## clean W(110) surface, surface W atom (bonded to 10 W, and to Mo of the adsorbate; level with the adsorbate-free surface's top heavy atom) beside reacted Mo(NtBu)2(NMe2)2 (split into C10H24MoN3 (on W) and C2H6N (on W)), 0.67 nm⁻² coverage
r2SCAN ΔSCF on r2SCAN+rVV10 geometries results
remark: its lab check passed, but had no case like this; other products may be lower
core-level W 4f7/2 binding energy (from the Fermi level, calibrated to one measured line): 31.06 eV
core-level W 4f7/2 binding-energy shift (relative to the substrate's own line): -0.33 eV
initial-state part of the W 4f7/2 shift (relative to the substrate's own line): -0.28 eV
final-state (screening) part of the W 4f7/2 shift (relative to the substrate's own line): -0.05 eV